Calculated properties

amorphous InGaZnO4 generated with a cooling rate of 270 K/ps, O atom (bonded to 1 In and 2 Ga; 3.45 Å from the defect) at interstitial H (charge +1; as a hydroxyl; nearest metals Zn at 2.6 Å, In at 2.6 Å, In at 2.7 Å, Ga at 3.4 Å and Ga at 3.4 Å) | r²SCAN (remark: such values missed their lab check; a learned potential made the glass) | ¹⁷O quadrupolar coupling constant C_Q: 4.93 MHz | quadrupolar asymmetry parameter η_Q: 0.60